First-principles data

compound & space group & case & functional & remark & result & observed \\
\hline
NbTaO$_5$(010) surface & P2$_1$/m & film thickness 5.7 Å & DFT-PBEsol & - & mean distance to the closest neighbouring atom 1.875 angstrom; distance between the top and bottom atomic planes of the slab 5.169 angstrom; minimum distance between any two atoms 1.810 angstrom & - \\
ordered CaAs$_{0.5}$P$_{2.5}$ & Cm & - & DFT-r2SCAN & - & mean bond length at the As site for 2-fold coordination 2.309 angstrom; mean bond length at the P site for 2-fold coordination 2.223 angstrom & - \\
ordered PtSi$_{0.5}$Ge$_{0.5}$ & Pmc2$_1$ & - & PET-OMat-S (machine-learned potential) & without LO-TO splitting & highest-frequency Γ mode without LO–TO splitting 370 1/cm & - \\
BiSb3S3Te3 & - & neutral S vacancy (next to 2 Bi and 1 Sb) in a sheet, 20-atom cell, from the pure elements & SevenNet-0 (machine-learned potential) & - & formation energy 0.97 eV & - \\
HgCdMg$_2$I$_8$ & Pm & - & PBE+D3 & doubtful: it includes the strain energy of another functional's geometry & MgHgI$_4$–MgCdI$_4$ mixing energy (P21/m endmembers as reference) 0.102 meV/atom & - \\
MoW$_5$(010) surface & Cmmm & film thickness 6.8 Å & DFT-PBE & - & WF 4.84 eV & - \\
stannous oxide & - & free-standing 2D crystal & PBE+D3(BJ) & - & CBM depth below vacuum 2.43 eV & - \\
gamma-titanium aluminide(110) surface & P4/mmm & film thickness 12.0 Å & DFT-PBE & - & WF 4.06 eV & - \\
alpha-MoO3 & Pnma & sheet, 2 layers & HSE06@PBE & - & CBM depth below vacuum 6.30 eV & MoO3 (Pnma): electron affinity = 6.4 eV \\
NbPS(001) surface & Immm & film thickness 17.9 Å & LDA (VWN) & - & density of states N(E) averaged over approximately E$_F$ ± 0.2 eV 0.432 states/eV per atom & - \\
Al$_3$Ga$_3$In$_2$N$_8$ & Pm & - & DFT-PBEsol & - & a 7.697 angstrom; b 3.230 angstrom; cell parameter along the c axis 7.721 angstrom & - \\
wurtzite ZnSe & P63mc & (10-10) surface, 10.4 Å film & DFT-PBEsol & - & surface energy per unit area 0.37 J/m² & ZnSe (F-43m): surface energy = 0.6 J/m² ((110) face, fracture energy, fracture experiments) \\